DFT results

Formula, Symmetry, Method, Result
MnWP, Pnma, DFT (r2SCAN), "spin polarisation of the current, negative for the minority spin 0.0 %; lowest plasma frequency of any direction 2.14 eV; highest plasma frequency of any direction 2.95 eV; resistivity times mean free path 21.3 10⁻¹⁶ Ω m²; resistivity times mean free path, along the best axis 18.1 10⁻¹⁶ Ω m²; resistivity times mean free path, along the worst axis 29.7 10⁻¹⁶ Ω m²"
Rh2MgBaH4, P4/mmm, r2SCAN+rVV10, "spin polarisation of the current, negative for the minority spin 0.0 %; root-mean-square Fermi velocity 8.06 10⁵ m/s; lowest plasma frequency of any direction 3.65 eV; resistivity times mean free path 13.2 10⁻¹⁶ Ω m²; resistivity times mean free path, along the best axis 10.8 10⁻¹⁶ Ω m²; resistivity times mean free path, along the worst axis 23.4 10⁻¹⁶ Ω m²"
RhTe2, Pa-3, DFT (r2SCAN), "spin polarisation of the current, negative for the minority spin 0.0 %"
orthorhombic RuMoP, -, DFT (r2SCAN), "spin polarisation of the current, negative for the minority spin 0.0 %; lowest plasma frequency of any direction 1.93 eV; highest plasma frequency of any direction 2.38 eV; resistivity times mean free path 29.0 10⁻¹⁶ Ω m²; resistivity times mean free path, along the best axis 21.4 10⁻¹⁶ Ω m²; resistivity times mean free path, along the worst axis 42.7 10⁻¹⁶ Ω m²"
ZnLi4Si2, R-3m, r2SCAN+rVV10, "spin polarisation of the current, negative for the minority spin 0.0 %; root-mean-square Fermi velocity 7.79 10⁵ m/s; resistivity times mean free path 39.0 10⁻¹⁶ Ω m²; resistivity times mean free path, along the best axis 26.2 10⁻¹⁶ Ω m²; highest plasma frequency of any direction 3.86 eV; difference between the highest and the lowest plasma frequency 3.38 eV"
Ti2CoGa8, P4/mmm, DFT (r2SCAN), "spin polarisation of the current, negative for the minority spin 0.0 %; lowest plasma frequency of any direction 2.85 eV; highest plasma frequency of any direction 5.17 eV; resistivity times mean free path 14.8 10⁻¹⁶ Ω m²; product of resistivity and mean free path along the best axis 11.6 10⁻¹⁶ Ω m²; resistivity times mean free path, along the worst axis 33.2 10⁻¹⁶ Ω m²"
Bi4Ti3Ba, Fmmm, DFT (r2SCAN), "spin polarisation of the current, negative for the minority spin 0.0 %; lowest plasma frequency of any direction 0.47 eV; highest plasma frequency of any direction 2.77 eV; resistivity times mean free path 37.9 10⁻¹⁶ Ω m²; resistivity times mean free path, along the best axis 25.4 10⁻¹⁶ Ω m²; resistivity times mean free path, along the worst axis 864.7 10⁻¹⁶ Ω m²"
NbTaSe4S2, Pm, r2SCAN+rVV10, "spin polarisation of the current, negative for the minority spin 0.0 %; root-mean-square Fermi velocity 7.84 10⁵ m/s; lowest plasma frequency of any direction 1.58 eV; resistivity times mean free path 19.6 10⁻¹⁶ Ω m²; resistivity times mean free path, along the best axis 10.7 10⁻¹⁶ Ω m²; resistivity times mean free path, along the worst axis 91.2 10⁻¹⁶ Ω m²"
Bi5Na2, P4/mbm, r2SCAN+rVV10, "spin polarisation of the current, negative for the minority spin 0.0 %; root-mean-square Fermi velocity 12.17 10⁵ m/s; lowest plasma frequency of any direction 6.25 eV; resistivity times mean free path 11.7 10⁻¹⁶ Ω m²; resistivity times mean free path, along the best axis 8.2 10⁻¹⁶ Ω m²; resistivity times mean free path, along the worst axis 14.9 10⁻¹⁶ Ω m²"
Al2PaYC3, P21/m, DFT (r2SCAN), "spin polarisation of the current, negative for the minority spin 0.0 %; lowest plasma frequency of any direction 0.24 eV; highest plasma frequency of any direction 0.42 eV; resistivity times mean free path 846.3 10⁻¹⁶ Ω m²; resistivity times mean free path, along the best axis 543.0 10⁻¹⁶ Ω m²; root-mean-square Fermi velocity 1.61 10⁵ m/s"
FeRhIr4, Pmmm, DFT (r2SCAN), "spin polarisation of the current, negative for the minority spin 5 %; lowest plasma frequency of any direction 4.69 eV; highest plasma frequency of any direction 7.43 eV; resistivity times mean free path 7.1 10⁻¹⁶ Ω m²; resistivity times mean free path, along the best axis 4.9 10⁻¹⁶ Ω m²; resistivity times mean free path, along the worst axis 10.1 10⁻¹⁶ Ω m²"
Ni4Y3B4C3, I4/mmm, r2SCAN+rVV10, "spin polarisation of the current, negative for the minority spin 0.0 %; root-mean-square Fermi velocity 3.84 10⁵ m/s; lowest plasma frequency of any direction 2.62 eV; resistivity times mean free path 20.7 10⁻¹⁶ Ω m²; resistivity times mean free path, along the best axis 18.1 10⁻¹⁶ Ω m²; resistivity times mean free path, along the worst axis 29.0 10⁻¹⁶ Ω m²"